Computed values

Compound & Symmetry & System & Method & Remark & Result \\
\hline
Cl adsorbed on clean Si(111)-2×2 (adatom and rest-atom structure), 5.2 atoms/nm² & - & simulation cell with a 1.53 nm² cross-section parallel to the surface & HSE06//r2SCAN+rVV10 & a rebuilt layer, which a real surface needn't reach; r2SCAN+rVV10 missed its lab check on level shifts & VBM of the upper half of the slab vs. vacuum -5.95 eV; LUMO level of the upper half of the slab relative to vacuum -4.52 eV \\
OH adsorbed on Mo(110) precovered with 1.1 PhMe per nm² & - & 1.75 nm² of surface per periodic cell & rev-vdW-DF2 & this method missed its lab check on clean surfaces; the clean surface's cell may differ in width & coverage-induced change in adsorption energy from the clean surface (positive if weaker) 0.06 eV \\
wurtzite aluminium nitride & P6$_{3}$mc & complex of a sulfur atom occupying a nitrogen lattice site and a zinc atom occupying an aluminum lattice site, most favourable atomic arrangement for each defect charge & r2SCAN meta-GGA & not checked against measurements & V$_{rel}$ (q = 0) 14.8 Å3; strain derivative of the formation energy in charge state 0 under tensile biaxial strain in the (001) plane -279 meV/%; lowest slope of formation energy vs. tensile strain among defect orientations, uniaxial stress along [100], charge 0 -107 meV/%; strain derivative of the defect formation energy for uniaxial stress along [100] (tensile strain positive), charge state 0, maximum over defect orientations -96 meV/% \\
bare In0.5Ga0.5As(110) & - & F atom (bonded to Ga and In of the surface) of reacted NF3 (split into F2N (on As) and F (on Ga and In)), coverage 0.69 per nm² & PBEsol ΔSCF on r2SCAN+rVV10 geometries & not checked against measurements; the alloy is an ordered stand-in; other products may be lower & F 1s BE shift (reference: F attached to N in NF$_{3}$ vapor) -5.60 eV \\
In$_{2}$O$_{3}$ in the amorphous state & - & In atom (bonded to 5 O; 3.96 Å from the defect) at an O vacancy (charge +2; the missing O was bonded to 4 In; nearest metals In at 2.1 Å, In at 2.1 Å, In at 2.6 Å, In at 3.0 Å and In at 3.5 Å) & LAK on r2SCAN geometries & such values missed their lab check, which had only other elements; a learned potential made the glass & ¹¹⁵In NQCC (C_Q) -129 MHz \\
the reaction N2H4* → NH2NH* + H* on Ru(10-15) precovered with 1.8 (Cp) per nm² & - & 1.69 nm² cell & optB88-vdW//rev-vdW-DF2 & the same calculation in rev-vdW-DF2 missed its lab check on clean surfaces' barriers & forward activation barrier from the adsorbed reactant 0.64 eV; reverse activation barrier from the separately adsorbed products 1.21 eV \\
the gas-phase protolysis Si(CH3)3(OH) + H2O → Si(CH3)2(OH)2 + CH4 & - & - & transition-state theory with Eckart tunneling on ωB97M-V//ωB97X-D3(BJ) & this method missed its lab check on rates & base-10 logarithm of the high-pressure-limit probability of reaction per collision at 100 °C -29.8; base-10 logarithm of the high-pressure-limit probability of reaction per collision at 200 °C -24.8; base-10 logarithm of the high-pressure-limit probability of reaction per collision at 300 °C -21.5; base-10 logarithm of the high-pressure-limit probability of reaction per collision at 400 °C -19.1 \\
α-cristobalite SiO2(101) with 4.9 single silanols per nm² & - & band of the Ru-O stretch of O bonded to C and Ru (mixed with the skeletal bend at Ru bonded to four O; one mode per cell) at the reacting site after the step O-Ru(C5H5)* + HCOOH → O-Ru(O2CH)* + CpH (earlier: RuCp2 binds at O-H and loses Cp as CpH), 1.6 nm² cell & rev-vdW-DF2 & such values missed their lab check in r2SCAN+rVV10; the product may have lower forms; less sure, as it couples to atoms that were held & harmonic frequency ω 397 cm^-1 \\
polar orthorhombic HfO$_{2}$ with Ti substituting for 12.5% of the cations & - & biaxially strained (0%) (001) film, single Hf$_{28}$Ti$_{4}$O$_{64}$ SQS, coherent polarization reversal through the tetragonal structure & r2SCAN+rVV10 & not checked against measurements & switching barrier E$_{b}$ 63.3 meV per formula unit; relative energy of the reversed state (initial state = 0, dopants not redistributed) 2.5 meV per formula unit; ½ΔP on switching, c-axis component 54.4 μC/cm2 \\
θ-aluminum(III) oxide & - & aluminum monovacancy, Al site with 4 O ligands, mean bond length 1.77 Å, net spin moment 2 μB when the charge is -1 and 1 μB when it is -2, metastable geometry at charge -2 & DD-r2SCAN & such barriers missed their lab check, and real ones can be far lower & Marcus barrier for conduction-band electron capture by the -1 charge state 1.75 eV; Marcus barrier for valence-band hole capture by the -2 charge state 0.70 eV \\
AlF$_{3}$/α-AlF$_{3}$(01-12) with one AlF$_{3}$ unit added & - & ligand transfer F* + SiI(CH3)3 → I* + SiF(CH3)3, which hands I to the added Al atom (originally bonded to 5 F), simulation cell with a 1.92 nm² cross-section parallel to the surface & RPBE//r2SCAN+rVV10 & not checked against measurements & reactant adsorption energy before reaction (negative means binding) 0.03 eV; reaction energy with products still adsorbed, relative to the separated reactants 0.29 eV; ΔE (separated reactants → separated products, most stable surface structure found) 0.01 eV \\
polar orthorhombic HfO$_{2}$ with Ce substituting for 6.25% of the cations & - & (001) film, biaxial strain ε = +3%, one Hf$_{30}$Ce$_{2}$O$_{64}$ quasirandom cell, lowest-lying unconstrained +P to −P path found, 32 f.u. & r2SCAN meta-GGA & not checked against measurements; the path passes a structure below both polar states; its saddle is one of uniform reversal & switching barrier E$_{b}$ 0.7 meV per formula unit \\
reaction Ni(iPr-dad)2(g) → Ni(s) + 2 CH3CHCH2(g) + 2 CH3CN(g) + 2 C2H4(g) + 2 HCN(g) + 2 H2(g) & - & iPr-dad: 1,4-diisopropyl-1,4-diazabutadiene & rev-vdW-DF2 & this method missed its lab check, putting depositions too far uphill & electronic energy change of the reaction, ΔE 7.85 eV; reaction free energy at 200 °C with each gas at 1 bar -0.34 eV; reaction free energy at 300 °C with each gas at 1 bar -1.82 eV; reaction free energy at 400 °C with each gas at 1 bar -3.30 eV \\
Mo(110)/w-Al$_{0.67}$Sc$_{0.33}$N(0001)/Mo(110) capacitor in short circuit & - & 8 cation planes thick, ordered alloy with zigzag chains of the rarer cation, bcc Mo strained to fit the film, abrupt single-domain model, polarized from bottom to top, with one N vacancy in the outermost layer at the bottom interface, one per 83 Å², neutral cell & RPBE on r2SCAN+rVV10 geometries & not checked against measurements & E$_{f}$(vacancy) (vs. N$_{2}$ at 0 K, uncorrected) 1.78 eV \\
heavily In-doped Si$_{3}$Ge (P-4m2) with 0.521% substitution on the Si sublattice (1.9×10²⁰ cm⁻³) & - & ordered alloy, neutral dopants (periodic supercell), site neighbored by 2 Si and 2 Ge, pristine r2SCAN lattice, site symmetry mm2, spin-orbit coupling excluded & TASK on r2SCAN geometries & not checked against measurements; another form is close in energy, and other methods may prefer it & impurity scattering potential for holes (rms matrix element times cell volume) at q = 0.40 Å⁻¹ and 0.08 eV from the valence band edge 380 eV Å³ \\
a-In–Ga–Zn–O with cation ratio In:Ga:Zn = 3:1:2 & - & O atom (bonded to 3 In and 1 Zn; 2.59 Å from the defect) at an O vacancy holding two H (charge 0; as two H on metals; the missing O was bonded to 1 In and 2 Zn; nearest metals Zn at 2.0 Å, In at 2.0 Å, Zn at 2.3 Å, In at 3.2 Å and Ga at 3.5 Å) & LAK on r2SCAN geometries & such values missed their lab check; a learned potential made the glass & NQCC C_Q for ¹⁷O 1.81 MHz \\
ZnF$_{2}$(110) with one added ZnF$_{2}$ unit & - & ligand transfer F* + AlCl(CH3)2 → Cl* + AlF(CH3)2, which hands Cl to the added Zn atom (originally bonded to 5 F), simulation cell with a 1.65 nm² cross-section parallel to the surface & transition-state theory on RPBE//r2SCAN+rVV10 & r2SCAN+rVV10 missed its lab check on barriers; a higher saddle may lie on the way; the products lie above the transition state & lg(k/s⁻¹) at 150 °C, reactant already adsorbed 12.0 \\
aqueous cleavage of the B-O bond of [B(OH)F2-OSiH3]⁻ (a cluster model of borosilicate glass) by HF with H3O⁺ & - & 3 additional explicit solvent waters, etchant standard state 1 mol/L, etchant pieces together from the start, dissociative & ωB97M-V/C-PCM//B3LYP-D4 & this method missed its lab check & complexation free energy at 25 °C (reactant complex minus separated reactants) -30.7 kJ/mol; ΔG(separated reactants → product complex) at 25 °C -43.3 kJ/mol \\
H-decorated V_Ga near the interface of Al$_{0.25}$Ga$_{0.75}$N grown pseudomorphically on GaN(0001) & - & 4.2 Å into the Al0.25Ga0.75N from interface 1, the Ga face, (0001), of GaN against Al0.25Ga0.75N & HSE06 hybrid DFT & one site in one model & net spin magnetic moment in charge state -1 1 μ_B; H–N bond length, the shortest bond of the H atom, in charge state -1 1.027 Å; Q(H) from IAO analysis, charge state -1 0.32 e; peak single-atom spin from Hirshfeld population analysis, on N, in the -1 charge state 0.73 μ_B \\
the reaction CH4* → CH3* + H* on Al/Cu-terminated θ-CuAl2(101) & - & - & RPBE//rev-vdW-DF2 & not checked against measurements & reaction energy for separately adsorbed reactants and products 0.36 eV \\
transition state of the gas-phase abstraction Rh(MeCp)(chd) + O → Rh(cyclo[CH2CHCHCHCHCH])(MeCp) + OH & - & triplet path; chd: 1,3-cyclohexadiene & ωB97X-D3(BJ) & - & imaginary-mode wavenumber (magnitude) 1789 cm^-1; internuclear distance R(Rh–O) of the additional bond between the two reactant fragments 1.87 Å; order of the additional rhodium-oxygen bond between the two reacting species from Mayer analysis 0.97; Hirshfeld group charge Q of the atoms originating from the first reactant 0.35 e; spin density summed over the first reactant's atoms 1.32 \\
β-Si$_{3}$N$_{4}$(0001) surface terminated with 6.0 NH$_{2}$ and 6.0 NH per nm² & - & band of the rock of NH2 bonded to two Si (one mode per cell) at the reacting site after the step N-MoF5* + N2H4 → N-MoF4(NHNH2)* + HF (earlier: MoF6 binds at N-H and loses F as HF; one surface proton had also moved), cell covering 1.5 square nanometres & DFT (PBEsol) & not checked against measurements; the product may have lower forms; less sure, as it couples to atoms that were held; rough, from few k-points & in-plane IR intensity per cell (x + y) 52 km/mol \\
Mo$_{5}$Si$_{3}$ thermal ALD with alternating MoI$_{4}$ and SiH$_{3}$N(CH$_{3}$)$_{2}$ pulses, MoI$_{4}$ first, on Si-terminated Mo$_{5}$Si$_{3}$(110) & - & doses: 10 Pa for 2 s then 100 Pa for 10 s, with 5 s purges & a mean-field microkinetic model on optB88-vdW//rev-vdW-DF2 (worse than guessing on published processes) & this model missed its lab check; growth from the precursor alone may be false; some by-products' volatility is assumed; no growth of Mo5Si3; that may be false, as this functional puts deposition too far uphill & net Mo gain per ALD cycle at a substrate temperature of 100 °C 0.00 atoms/nm²; net Si gain per ALD cycle at a substrate temperature of 100 °C 0.00 atoms/nm²; net Mo gain per ALD cycle at a substrate temperature of 300 °C 0.00 atoms/nm²; net Si gain per ALD cycle at a substrate temperature of 300 °C 0.00 atoms/nm² \\
cubic diamond (carbon) & - & oxygen–vacancy pair, M$_{tot}$ = 2 μ_B at q = 0, M$_{tot}$ = 3 μ_B at q = -1 & HISS & the spin is unsure; such values missed their lab check & classical (Franck-Condon) emission energy for radiative electron capture at charge 0 0.96 eV; vertical absorption energy for exciting an electron from the defect at charge -1 to the conduction band 3.89 eV; vertical optical emission energy, defect to valence band, charge -1 before capture 2.13 eV; vertical photoionization energy for hole emission from charge state 0 5.06 eV \\
polar orthorhombic ZrO$_{2}$ (space group 29) with cation-site Sr at 6.25% and compensating O vacancies on 3.12% of the O sublattice & - & (001) film, biaxial strain ε = -2%, one Zr$_{30}$Sr$_{2}$O$_{62}$ quasirandom cell, lowest-lying unconstrained +P to −P path found, 32 f.u. & HSE06 on r2SCAN+rVV10 geometries & not checked against measurements; the path passes a structure below both polar states & switching barrier E$_{b}$ 13.6 meV per formula unit \\
reaction Sc(N(CH3)2)3(g) + 3 SiH2I2(g) → ScSi(s) + 2 SiHI3(g) + 3 CH3NCH2(g) + 7/2 H2(g) & - & - & RPBE//rev-vdW-DF2 & this method missed its lab check, putting depositions too far uphill & electronic energy change of the reaction, ΔE 2.48 eV; reaction free energy at 200 °C with each gas at 1 bar -0.70 eV; reaction free energy at 300 °C with each gas at 1 bar -1.25 eV; reaction free energy at 400 °C with each gas at 1 bar -1.82 eV \\
O at an interstitial site in amorphous In-Ga-Zn oxide (In:Ga:Zn = 3:1:1 at. ratio) & - & site-averaged & HSE06 (relaxed in HSE06) & a learned potential made the glass; not checked against measurements; it may sooner change its charge at most sites; a lower hop is often missed & lowest single-hop barrier (charge -2, the spare oxide ion moves on) 0.90 eV; lowest single-hop barrier (charge 0, the O-O bond passes to another pair of O) 1.42 eV \\
polar orthorhombic Hf$_{0.5}$Zr$_{0.5}$O$_{2}$ (space group 29) with cation-site Ba at 3.12% and compensating O vacancies on 1.56% of the O sublattice & - & (111) film, biaxial strain ε = -2%, one Zr$_{16}$Hf$_{15}$BaO$_{63}$ quasirandom cell, lowest-lying unconstrained +P to −P path found, 32 f.u. & DFT-LDA & not checked against measurements & switching barrier E$_{b}$ 29.6 meV per formula unit \\
gaseous SiH2(OSiMe3) & - & name: dihydrido(trimethylsiloxo)silicon & binary-encounter-Bethe (BEB) theory on Hartree-Fock orbitals with an ωB97M-V threshold & this method missed its lab check & σ$_{max}$ (total electron-impact ionization) 16.6 Å² \\
alpha-germanium & - & substitutional silver impurity, most favourable atomic arrangement for each defect charge & r2SCAN meta-GGA & the spin is unsure & lowest of the three principal elastic dipole components, charge -1, Fermi level pinned to the VBM (positive = lattice dilation) -4.9 eV; middle of the three eigenvalues of the elastic dipole P, charge state q = -1, Fermi level pinned at the VBM, P > 0 for expansion 6.1 eV; P$_{1}$ in the -1 charge state for E$_{F}$ = E$_{v}$ (elastic dipole principal values ordered P$_{1}$ ≥ P$_{2}$ ≥ P$_{3}$, positive for dilatation of the crystal) 6.1 eV \\
O-vacancy defect near the interface of an amorphous La$_{2}$O$_{3}$ film on amorphous SiO$_{2}$ & - & z = 5.8 Å into a-SiO$_{2}$ (z = 0 at interface 2), bonding neighbors: 2 Si & HSE06 hybrid DFT & one site in one model & net spin magnetic moment in charge state +2 0.00 μ_B; minimum silicon–silicon separation across the vacancy in the +2 charge state 5.61 Å \\
monoclinic hafnium(IV) oxide & - & complex of a barium atom occupying a hafnium lattice site and a fluorine atom occupying an oxygen lattice site, charge state 0, total spin 1/2, O site with CN = 3 (avg. O–Hf 2.08 Å), point group ≈ C1 & HSE06 hybrid DFT & this charge is never the stable one & combined contribution of all barium atoms to the net spin magnetisation 0.02 electrons; combined contribution of all fluorine atoms to the net spin magnetisation 0.00 electrons; combined contribution of all hafnium atoms to the net spin magnetisation -0.03 electrons; combined contribution of all oxygen atoms to the net spin magnetisation 1.01 electrons \\